Simulation summary

PtNi₂Cu₃Al₆ [P4mm, no. 99], Pd substituting for Ni (Pd(Ni)) (site 1 of 2), 1 in 8
functional: MACE-MPA-0 (machine-learned potential)
substitution energy E_sub: -0.34 eV

Na₂BeGeSe₄ [I4̄, no. 82], neutral antisite Se on the Na sublattice (Se(Na)) (site 2 of 2), 32-atom cell
functional: PBEsol+SOC
maximum magnitude of the site-projected orbital moment: 0.039 Bohr magnetons

HfZr2TaSe8 [C2/m], neutral Zr interstitial, 24-atom cell
functional: PBEsol
DOS within ~0.4 eV of E_F: 0.399 states/eV per atom

Al3Ga2N3As2 [C2]
functional: r2SCAN
formation energy per atom: -0.70 eV atom⁻¹

RbBS₂ [R3̄c, no. 167], (101̄0) face, 7.6 Å film
functional: HISS+SOC
electron affinity (EA): 1.48 eV

BaSrCdPBi [Cmc21]
functional: PBEsol
lowest q = 0 optical phonon frequency ν_opt (minus sign if imaginary): 33.40 1/cm

V₃CrMn [Cmcm, no. 63]
functional: PBEsol
bulk modulus B_0: 240 GPa

HfPtPd₂ [P4/mmm, no. 123]
functional: PBEsol
formation energy per atom: -0.97 eV atom⁻¹

HfV₃Al₂C₂ [P3m1, no. 156], neutral C vacancy (Vac(C)) (next to 3 Hf and 3 V), 32-atom cell, from the pure elements
functional: HSE06
remark: doubtful: it includes the strain energy of another functional's geometry
defect formation energy: 2.95 eV

La₆ZnBi₂ [P6̄2m, no. 189], (101̄0) face, 15.0 Å film
functional: r2SCAN
surface energy γ: 0.77 J/m^2

rorisite (CaFCl) [P4/nmm], O substituting for Cl, under +1.2% of biaxial strain in the (001) plane, 1 in 8
functional: GW (G0W0@r2SCAN)
calculated gap between the highest occupied and lowest unoccupied levels: 5.226 eV

MnGeCl₄ [C2/m, no. 12], neutral Mn vacancy (V(Mn)), 36-atom cell
functional: r2SCAN+rVV10
average outward relaxation of the first-neighbor shell around the defect: 0.151 Å
largest host-atom relaxation distance: 0.812 Å

ZrGa₂Al₃ [C2/c, no. 15], (001) face, 3.9 Å film
functional: HSE06
remark: doubtful: it includes the strain energy of another functional's geometry
surface energy γ: 1.07 J/m^2

perovskite rubidium copper trifluoride [I4/mcm, no. 140]
functional: PET-MAD-S 1.6 (machine-learned potential)
formation energy per atom: -2.34 eV atom⁻¹

Au₃Ag₂ [I4/mmm, no. 139], (110) face, 6.1 Å film
functional: HSE06
remark: doubtful: it includes the strain energy of another functional's geometry
surface energy γ: 0.96 J/m^2

TiAl₇ [P2/m, no. 10], neutral interstitial N atom (Nᵢ), 32-atom cell
functional: rev-vdW-DF2
DOS within ~0.4 eV of E_F: 0.477 states/eV per atom